Computed values

formula  symmetry  system  observed  method  result
ordered Hf0.4Zr0.6N  C2/m  -  -  DFT (PBE)  unit-cell parameter a 10.76 Å; lattice parameter b 3.224 Å; c 7.925 Å; lattice angle β of the conventional cell 119.6 °
ordered GaP0.5Sb0.5  R3m  cadmium on the gallium site (next to 1 P and 3 Sb), Cd doping level: 25%  -  r2SCAN meta-GGA  unit-cell parameter a 4.028 Å; c 21.40 Å; average of the 4 shortest interatomic distances from the doping site 2.732 Å; atomic volume change ΔΩ/Ω0 2.652 %
skutterudite NiP3  -  -  a = 7.822 Å (NiP3 type, annealed at 400 C, XRD)  DFT (PBEsol)  unit-cell parameter a 7.739 Å
ordered MoS0.5Se1.5  P3m1  bromine on the sulfur site, substitution level 1/4  -  r²SCAN+D3(BJ)  unit-cell parameter a 3.285 Å; c 12.90 Å; average of the 3 shortest interatomic distances from the doping site 2.641 Å; atomic volume change ΔΩ/Ω0 1.627 %
Ba3P4  Cc  -  -  r2SCAN meta-GGA  unit-cell parameter a 6.216 Å; lattice parameter b 18.33 Å; c 8.091 Å
GeSi2N4  P21/m  gallium on the silicon site (site 1 of 2), substitution level 1/8  -  DFT (PBEsol)  unit-cell parameter a 7.806 Å; lattice parameter b 2.986 Å; c 7.803 Å; average of the 4 shortest interatomic distances from the doping site 1.873 Å; atomic volume change ΔΩ/Ω0 2.213 %
Cd2SSe  R3m  under -3% of biaxial strain in the (0001) plane ({111} on the underlying cubic axes)  -  DFT (PBEsol)  unit-cell parameter a 4.086 Å; c 21.13 Å
Pb3SnSe4  R-3m  indium on the lead site (site 2 of 2), substitution level 1/12  -  DFT (PBE)  unit-cell parameter a 4.353 Å; c 42.78 Å; average of the 6 shortest interatomic distances from the doping site 3.058 Å; atomic volume change ΔΩ/Ω0 -0.829 %